Simulation summary

Ga$_2$NP, (110)-oriented film, with a thickness of about 9 Å, orientation given in the ordered crystal's own axes by r2SCAN-L => E$_{vac}$ − E$_{CBM}$ 3.87 eV
N$_3$WY (010) surface (Ama2), 21.7 Å thick layer by HSE12 => E$_{vac}$ − E$_{CBM}$ 2.90 eV
KZnSb (P63/mmc), (11-20) surface, 4.5 Å film by DFT-PBEsol => E$_{vac}$ − E$_{CBM}$ 2.32 eV
CdGa2HfO6 (P-3m1), (11-20) surface, 3.4 Å film by r2SCAN+D3(BJ)-ATM => E$_{vac}$ − E$_{CBM}$ 3.90 eV
monoclinic InNbO$_4$ (010) surface, 11.6 Å thick layer by DFT-PBEsol => E$_{vac}$ − E$_{CBM}$ 3.84 eV
AuRbS$_2$ (100) surface (P4/mbm), 15.3 Å thick layer by DFT-PBEsol => E$_{vac}$ − E$_{CBM}$ 4.41 eV
Al$_2$Cs$_2$P$_2$S (010) surface (C2/m), 4.0 Å thick layer by DFT-r2SCAN => E$_{vac}$ − E$_{CBM}$ 1.27 eV
Cd4HgS4Se (Imm2), (010) surface, 6.3 Å film by HISS => E$_{vac}$ − E$_{CBM}$ 3.86 eV
CoMn$_2$O$_6$ (C2/m), atomically thin sheet, 1L by HSEsol (remark: not the ground state) => E$_{vac}$ − E$_{CBM}$ 6.90 eV
K$_2$Na$_2$O$_4$Th (001) surface (C2/m), 14.2 Å thick layer by rMS-RPBEl => E$_{vac}$ − E$_{CBM}$ 0.81 eV
AsAuHLa (11-20) surface (P3m1), 13.0 Å thick layer by PBEsol+D3(BJ) => E$_{vac}$ − E$_{CBM}$ 3.83 eV
In5N2AsSb2 (Cm), (010) surface, 6.0 Å film by DFT-r2SCAN => E$_{vac}$ − E$_{CBM}$ 4.36 eV